Task: estimate the PBEsol result for the (11-20) surface of FeIr2Pd [R3m] (8.1 Å film).
Answer: density of states within about 0.2 eV of the Fermi energy 1.124 states/eV per atom, spin polarization P close to the Fermi level 18.16 % and largest local spin magnetic moment μ_spin 2.866 Bohr magnetons

Q: What does WC give for a (10-10) slab of WNi₂ [P6/mmm] (7.0 Å film)?
A: The density of states within about 0.2 eV of the Fermi energy is 1.010 states/eV per atom.

Task: estimate the MS1 result for a (100) slab of SrPdP [I4₁md] (10.5 Å film).
Answer: density of states within about 0.2 eV of the Fermi energy 0.519 states/eV per atom

Q: What does r²SCAN give for the (100) surface of Ti3MoGa2 [Cmmm] (4.3 Å film)?
A: The density of states within about 0.2 eV of the Fermi energy is 1.136 states/eV per atom.

Task: estimate the HSE06 result for the (010) surface of AgCuNiSn [P21/m] (8.6 Å film).
Answer: density of states within about 0.2 eV of the Fermi energy 0.305 states/eV per atom

Task: estimate the PBEsol result for a (001) slab of Sr₃Au₂Ga₄ [C2/m] (16.9 Å film).
Answer: density of states within about 0.2 eV of the Fermi energy 0.523 states/eV per atom

Task: estimate the r²SCAN result for ordered Hf₀.₅Zr₀.₅As₀.₅P₀.₅ [P-6m2].
Answer: density of states within about 0.2 eV of the Fermi energy 0.256 states/eV per atom

Q: What does vdW-DF-cx give for a (100) slab of Ti₃Zr₂C₂N₃ [C2/m] (17.9 Å film)?
A: The density of states within about 0.2 eV of the Fermi energy is 0.367 states/eV per atom.

Task: estimate the LDA result for a (001) slab of HfVGe [P4/nmm] (14.4 Å film).
Answer: density of states within about 0.2 eV of the Fermi energy 1.026 states/eV per atom

Task: estimate the SG4 result for a (100) slab of CaMg₂Cu₄ [I4/mmm] (16.4 Å film).
Answer: density of states within about 0.2 eV of the Fermi energy 0.396 states/eV per atom

Task: estimate the r2SCAN+SOC result for Ta₄W [I4/m].
Answer: density of states within about 0.2 eV of the Fermi energy 1.025 states/eV per atom

Q: What does r²SCAN give for a (110) slab of Co₃CuAl₄ [P2/m] (11.5 Å film)?
A: The density of states within about 0.2 eV of the Fermi energy is 0.541 states/eV per atom.

Task: estimate the r²SCAN result for a (110) slab of B2 ScZn [Pm-3m] (7.0 Å film).
Answer: density of states within about 0.2 eV of the Fermi energy 0.944 states/eV per atom

Q: What does PBEsol give for the (100) surface of NbRuAu [Cmcm] (4.6 Å film)?
A: The density of states within about 0.2 eV of the Fermi energy is 1.002 states/eV per atom.

Q: What does r²SCAN give for Ta₄C₂SbAs [P-6m2]?
A: The density of states within about 0.2 eV of the Fermi energy is 0.400 states/eV per atom.

Task: estimate the HISS result for CeAgCd₂ [Fm-3m].
Answer: density of states within about 0.2 eV of the Fermi energy 0.340 states/eV per atom, spin polarization P close to the Fermi level -9.10 % and largest local spin magnetic moment μ_spin 0.997 Bohr magnetons

Q: What does PBEsol give for a (100) slab of Co₃Ga₂Ge₂ [Immm] (5.8 Å film)?
A: The density of states within about 0.2 eV of the Fermi energy is 0.935 states/eV per atom.

Q: What does BEEF-vdW give for a (110) slab of Zr₅TaZn₄ [P4/mmm] (9.4 Å film)?
A: The density of states within about 0.2 eV of the Fermi energy is 1.050 states/eV per atom.

Q: What does LDA give for WMoCr [P4/nmm]?
A: The density of states within about 0.2 eV of the Fermi energy is 0.667 states/eV per atom.

Q: What does r2SCAN-L give for a thin (111)-oriented layer of TiAl₃ (about 9 Å thick)?
A: The density of states within about 0.2 eV of the Fermi energy is 0.389 states/eV per atom.

Task: estimate the optB88-vdW result for a (100) slab of SrFeB [P4/nmm] (7.4 Å film).
Answer: density of states within about 0.2 eV of the Fermi energy 0.790 states/eV per atom, spin polarization P close to the Fermi level -39.64 % and largest local spin magnetic moment μ_spin 0.641 Bohr magnetons

Task: estimate the LDA result for NiCu₃ [P4/mmm].
Answer: density of states within about 0.2 eV of the Fermi energy 0.581 states/eV per atom and mean Fermi speed 4.903 10⁵ m/s

Task: estimate the HSE06 result for the (110) surface of La4Ag3Cu [P4/mmm] (5.2 Å film).
Answer: density of states within about 0.2 eV of the Fermi energy 1.056 states/eV per atom

Task: estimate the MS-B86bl result for the (11-20) surface of Y2PTe [P63/mmc] (10.1 Å film).
Answer: density of states within about 0.2 eV of the Fermi energy 0.306 states/eV per atom

Q: What does LDA give for a (010) slab of SrMg₅In₆ [Cmmm] (14.2 Å film) (remark: doubtful)?
A: The density of states within about 0.2 eV of the Fermi energy is 0.472 states/eV per atom.

Task: estimate the r²SCAN result for the (001) surface of NiCu [C2/m] (8.5 Å film).
Answer: density of states within about 0.2 eV of the Fermi energy 0.928 states/eV per atom and largest local spin magnetic moment μ_spin 0.607 Bohr magnetons

Task: estimate the MS0 result for a (110) slab of RuSn₄ [Ccce] (11.0 Å film).
Answer: density of states within about 0.2 eV of the Fermi energy 0.504 states/eV per atom

Q: What does rev-vdW-DF2 give for Sc₄Pd₂Al [R-3m]?
A: The density of states within about 0.2 eV of the Fermi energy is 0.876 states/eV per atom.

Task: estimate the r2SCAN+SOC result for Ta₅W [P4/mmm].
Answer: density of states within about 0.2 eV of the Fermi energy 1.095 states/eV per atom

Q: What does PBEsol give for Ru₂Co₃ [C2/m]?
A: The density of states within about 0.2 eV of the Fermi energy is 1.405 states/eV per atom, the spin polarization P close to the Fermi level is 0.81 % and the largest local spin magnetic moment μ_spin is 0.660 Bohr magnetons.

Q: What does LDA give for a (110) slab of HfPdCu [I4mm] (9.5 Å film)?
A: The density of states within about 0.2 eV of the Fermi energy is 0.498 states/eV per atom.

Q: What does PBEsol give for a (11-20) slab of Co₄Pd₂Ni [R3m] (3.9 Å film)?
A: The density of states within about 0.2 eV of the Fermi energy is 1.407 states/eV per atom, the spin polarization P close to the Fermi level is -71.88 % and the largest local spin magnetic moment μ_spin is 2.061 Bohr magnetons.